Simulation summary

Y3Sc2InN6 in C2/m, No. 12, +3.6% axial strain along [010] at fixed cross-section by GGA-PBEsol -> E_strained − E_unstrained 15.32 meV/atom, uniaxial normal stress (compression negative) 9.716 GPa
HgCd4STe4 in R3m, +1.6% biaxial strain in the (0001) plane, other dimensions held by Stillinger-Weber (force field) -> E_strained − E_unstrained 5.389 meV/atom, average of the two in-plane principal stresses (tension taken as positive) 1.641 GPa